- Ge2 N1 Y4(001) slab (I4/mmm), 7.5 Å film: TM density of states within about 0.2 eV of the Fermi level 0.751 states/eV per atom
- Au1 Nb8 (I4/mmm): hybrid DFT (HSE06) density of states within about 0.2 eV of the Fermi level 0.706 states/eV per atom
- Bi1 La6 Se5(010) slab (C2/m), 13.0 Å film: DFT (r2SCAN) density of states within about 0.2 eV of the Fermi level 0.458 states/eV per atom
- Co1 Fe1 Pt2(100) slab (I4/mmm), 7.5 Å film: BEEF-vdW density of states within about 0.2 eV of the Fermi level 0.880 states/eV per atom, spin polarisation near the Fermi level -41.71 %, largest spin moment on one atom 3.123 μB
- O1 S1 U1 (P4/nmm): DFT-PBEsol (remark: doubtful) density of states within about 0.2 eV of the Fermi level 2.169 states/eV per atom, spin polarisation near the Fermi level 95.09 %
- In1 S1 Sc2(11-20) slab (R3m), 3.5 Å film: r2SCAN+SOC density of states within about 0.2 eV of the Fermi level 1.098 states/eV per atom
- In1 Mg1 Pt1 (I4mm): WC density of states within about 0.2 eV of the Fermi level 0.299 states/eV per atom, mean Fermi velocity 8.677 10⁵ m/s
- ordered RhAs0.5Sb0.5(001) slab (P2_1/c), 11.5 Å film: EV93 density of states within about 0.2 eV of the Fermi level 0.672 states/eV per atom
- Fe5 Ir1(110) slab (P4/mmm), 7.9 Å film: DFT (r2SCAN) density of states within about 0.2 eV of the Fermi level 0.723 states/eV per atom, spin polarisation near the Fermi level -55.22 %, largest spin moment on one atom 3.210 μB
- LaRh2P2 (P4/nmm): hybrid DFT (HSE06) density of states within about 0.2 eV of the Fermi level 0.379 states/eV per atom
- Ag1 Cu1 La2(110) slab (P4/mmm), 10.5 Å film: HISS (remark: doubtful) density of states within about 0.2 eV of the Fermi level 0.819 states/eV per atom
- In5 S7(110) slab (C2/m), 3.6 Å film: MS-B86bl density of states within about 0.2 eV of the Fermi level 0.408 states/eV per atom